Calculated properties

Q: What does CCSD(T)//PBE0-D3(BJ) give for the gas-phase reaction CH3N(CH3)CH2CHCH2 → N(CH3)2 + CH2CHCH2 (remark: not checked against measurements; the program warned about an electronic state)?
A: The reaction enthalpy at 298 K is 272.9 kJ/mol.

Task: estimate the transition-state theory on optB88-vdW//r2SCAN+rVV10 (no better than guessing on published processes) result for the initial uptake of Mo(C6H6)2 with no inhibitor on clean Mo(110) compared with amorphous SiO₂ with an OH density of 4.1 nm⁻² (gas-phase precursor at a pressure of 10 Pa) (remark: r2SCAN+rVV10 missed its lab check on sticking probabilities; first steps on ideal surfaces, not a film's selectivity; one patch of a glass that a learned potential made; the limits are for a further step that takes 1 s or no time; the slab has a lower form; this approach missed its lab check on selectivity; uptake on Mo(110) may be too high; uptake on SiO2 may be too low).
Answer: lower limit of log10 of the uptake rate on Mo(110) over that on SiO2 (150 °C) 0.0, lower limit of log10 of the uptake rate on Mo(110) over that on SiO2 (250 °C) 0.5, lower limit of log10 of the uptake rate on Mo(110) over that on SiO2 (350 °C) 1.0, upper limit of log10 of the uptake rate on Mo(110) over that on SiO2 (150 °C) 3.4, upper limit of log10 of the uptake rate on Mo(110) over that on SiO2 (250 °C) 6.2 and upper limit of log10 of the uptake rate on Mo(110) over that on SiO2 (350 °C) 8.1

Task: estimate the DD-PBE0 on r2SCAN geometries result for In_i in amorphous Al₃O₃N (charge state 0, averaged over the lowest-energy site in each cell) (remark: not checked against measurements; a learned potential made the glass; charge or spin leaves the guest in some cells; an electronic state is unsure).
Answer: solution energy (against a free In atom) 1.54 eV

Q: What does rev-vdW-DF2 give for the reaction CH3OH* → CH2OH* + H* on Si-terminated tetragonal WSi2(112) (remark: this method missed its lab check)?
A: The activation barrier from the adsorbed reactant is 1.58 eV and the energy of the transition state relative to the gas-phase reactant is 0.87 eV.

Q: What does RPBE at r2SCAN's lattice give for a defect pair of C at the Si position and Na in an interstitial position (C_Si–Naᵢ) in quartz (SiO₂) (space group P3₂21, trigonal) (charge +1, C1 symmetry, local vibrational mode: the 3rd highest of 5, in a phonon gap) (remark: its lab check passed, but had no case like this)?
A: The harmonic wavenumber is 915 cm-1.

Q: What does r2SCAN+rVV10 give for the reaction BH3(g) → BH2* + H* (dissociative adsorption) at the two atoms of one dimer (bare Ge and bare Ge) on clean Ge/Si(001)-(2×1) surface with three Ge layers on top (slab model with a 2.36 nm² lateral cell) (remark: this method missed its lab check on barriers)?
A: The activation barrier (from the adsorbed state) is 0.13 eV, the transition-state energy (relative to the separated reactants) is -1.31 eV and the reverse barrier is 0.14 eV.

Q: What does detailed balance with unit sticking on rev-vdW-DF2 give for P(CH₃)₃ on the (111) surface of copper (remark: this method missed its lab check on binding energies)?
A: The log10 of the desorption rate constant in s⁻¹ (200 °C) is 1.7, the log10 of the desorption rate constant in s⁻¹ (300 °C) is 4.2 and the log10 of the desorption rate constant in s⁻¹ (400 °C) is 6.0.

Task: estimate the optB88-vdW//rev-vdW-DF2 result for the surface dissociation step IrH(PF₃)₄* + * → Ir(PF₃)₄* + H* on Al/Ir-terminated IrAl(110) (remark: the same calculation in rev-vdW-DF2 missed its lab check; no saddle, as the path falls straight to the products; further bonds break past the saddle).
Answer: energy of the proposed path's top above the adsorbed reactant 0.49 eV and energy of the proposed path's top relative to the gas-phase reactant -0.29 eV

Task: estimate the DD-PBE0 result for interstitial O in amorphous In-Ga oxide (In:Ga = 3:1) (at a site where it rests at charge 0 as a peroxide ion, with O bonded to In at 2.23 Å, In at 2.24 Å, and O bonded to In at 2.07 Å, In at 2.17 Å) (remark: a learned potential made the glass; not checked against measurements, and a related check on crystals missed; a single hole may be bound too weakly; one site in one model).
Answer: effective correlation energy U -1.19 eV

Task: estimate the r2SCAN+rVV10//rev-vdW-DF2 result for the surface dissociation step Al(CH₃)Cl₂* + * → Al(CH₃)Cl* + Cl* on Al/Co-terminated CoAl(110) (remark: the same calculation in rev-vdW-DF2 missed its lab check; the saddle is mainly another motion than the bond's breaking; the slab's lower magnetic state isn't used; the top lies below the separated reactants or products).
Answer: activation barrier from the adsorbed reactant -0.03 eV and energy of the transition state relative to the gas-phase reactant -1.92 eV

Task: estimate the ωB97X-D3(BJ) result for gaseous ZnCl2(OH2) (name: aquadichlorozinc).
Answer: Zn-Cl distance (center to ligand) 2.126 Å, Zn-O distance 2.137 Å, Cl-Zn-Cl angle 158 degrees and Cl-Zn-O angle 101 degrees

Q: What does DFT (r2SCAN) give for Co substituting for Si at the coincidence interface of B20 CoSi(001) with TiN(001) (substituting on the most compressed Si site, one antisite atom per 0.77 nm², matched at 4:9 surface cells, rotated by 0°, TiN strained by -2.4% and -2.4%) (remark: not checked against measurements; an idealized interface, with no sites tried inside the TiN; the host has moments that may be an artifact; the interface was relaxed in a higher electronic state)?
A: The segregation energy from a substitutional site in bulk CoSi (negative if bound) is -0.08 eV.

Q: What does harmonic transition-state theory on optB88-vdW//rev-vdW-DF2 give for O₂ dissociation (O₂* → 2 O*) on Ru(0001) with 5.9 preadsorbed C₂H₅ per nm² (slab area 1.02 × 10⁻¹⁴ cm² per cell) (remark: the same calculation in rev-vdW-DF2 missed its lab check on clean surfaces' barriers; any barrier to entering the layer is left out; no saddle was found on the path)?
A: The log10 of the reaction probability per collision from the gas (300 °C, if the layer doesn't block it) is 0.0.

Q: What does a collision-limit estimate on ωB97M-V//PBE0-D3(BJ) give for the gas-phase reaction Sn(NMe2)3 → Sn(NMe2)2 + NMe2 (remark: not checked against measurements; at the collision or kT/h limit)?
A: The log10 of an upper bound on the high-pressure rate constant in s⁻¹ (400 °C) is 13.1.

Task: estimate the DFT (LDA) result for an antiparallel bilayer of Bi2Se3 on InSe sliding from AbbA BaCbA to AbbA CbAcB stacking (stacking written from the bottom layer up, anion sites capitalized, lattice mismatch fully accommodated by strain) (remark: not checked against measurements).
Answer: peak interlayer shear stress (out of AbbA CbAcB stacking) 598 MPa

Q: What does hybrid DFT (HSE06) give for interstitial O in monoclinic ZrO2 (space group P21/c) (charge +1, spin 1/2, about C1 symmetry, nucleus: Zr with 8 O at 2.05 to 2.79 Å, 2.79 Å from the atom with the most spin) (remark: this charge is never the stable one)?
A: The quadrupole coupling eQVzz/h of ⁹¹Zr is -35.7 MHz, the field-gradient asymmetry η is 0.71, the net spin on the atom (in its Voronoi cell) is -0.004 electrons, the net p spin on the atom (in its PAW sphere) is 0.001 electrons and the net d spin on the atom (in its PAW sphere) is -0.005 electrons.